Calculations on gaseous Si(OMe)3(acac) (name: (acetylacetonato)trimethoxysilane) with binary-encounter-Bethe (BEB) theory on G0W0 levels//ωB97X-D3(BJ) (remark: not checked against measurements) yield a total EI cross section (70 eV) of 33.0 Å², a total EI cross section (100 eV) of 32.8 Å², a total EI cross section (200 eV) of 26.8 Å², a total EI cross section (500 eV) of 16.1 Å² and a total EI cross section (1000 eV) of 9.82 Å².

With binary-encounter-Bethe (BEB) theory on G0W0 levels//ωB97X-D3(BJ), we obtain for gaseous TiI2 (name: titanium diiodide) (remark: not checked against measurements) a total EI cross section (70 eV) of 14.9 Å², a total EI cross section (100 eV) of 13.7 Å², a total EI cross section (200 eV) of 10.1 Å², a total EI cross section (500 eV) of 5.66 Å² and a total EI cross section (1000 eV) of 3.37 Å².

With binary-encounter-Bethe (BEB) theory on G0W0 levels//ωB97X-D3(BJ), we obtain for gaseous SiOI (name: iodooxosilicon) (remark: not checked against measurements) a total EI cross section (70 eV) of 9.72 Å², a total EI cross section (100 eV) of 9.20 Å², a total EI cross section (200 eV) of 7.04 Å², a total EI cross section (500 eV) of 4.01 Å² and a total EI cross section (1000 eV) of 2.40 Å².

Calculations on gaseous Sc(NHMe)3 (name: tris(methylamido)scandium) with binary-encounter-Bethe (BEB) theory on G0W0 levels//ωB97X-D3(BJ) (remark: not checked against measurements) yield a total EI cross section (70 eV) of 22.2 Å², a total EI cross section (100 eV) of 21.6 Å², a total EI cross section (200 eV) of 17.1 Å², a total EI cross section (500 eV) of 10.0 Å² and a total EI cross section (1000 eV) of 6.07 Å².

With binary-encounter-Bethe (BEB) theory on G0W0 levels//ωB97X-D3(BJ), we obtain for gaseous AlHI2 (name: hydridodiiodoaluminium) (remark: not checked against measurements) a total EI cross section (70 eV) of 14.1 Å², a total EI cross section (100 eV) of 12.7 Å², a total EI cross section (200 eV) of 9.08 Å², a total EI cross section (500 eV) of 4.91 Å² and a total EI cross section (1000 eV) of 2.88 Å².

Calculations on gaseous MoBr2(CO)4 (name: dibromotetracarbonylmolybdenum) with binary-encounter-Bethe (BEB) theory on G0W0 levels//ωB97X-D3(BJ) (remark: not checked against measurements) yield a total EI cross section (70 eV) of 25.9 Å², a total EI cross section (100 eV) of 25.3 Å², a total EI cross section (200 eV) of 20.3 Å², a total EI cross section (500 eV) of 12.1 Å² and a total EI cross section (1000 eV) of 7.37 Å².

Calculations on gaseous ZnMe2(NMe3) (name: dimethyl(trimethylamine)zinc) with binary-encounter-Bethe (BEB) theory on G0W0 levels//ωB97X-D3(BJ) (remark: not checked against measurements) yield a total EI cross section (70 eV) of 21.2 Å², a total EI cross section (100 eV) of 20.9 Å², a total EI cross section (200 eV) of 17.1 Å², a total EI cross section (500 eV) of 10.4 Å² and a total EI cross section (1000 eV) of 6.49 Å².

Calculations on gaseous VI3 (name: vanadium triiodide) with binary-encounter-Bethe (BEB) theory on G0W0 levels//ωB97X-D3(BJ) (remark: not checked against measurements) yield a total EI cross section (70 eV) of 19.5 Å², a total EI cross section (100 eV) of 18.0 Å², a total EI cross section (200 eV) of 13.4 Å², a total EI cross section (500 eV) of 7.55 Å² and a total EI cross section (1000 eV) of 4.50 Å².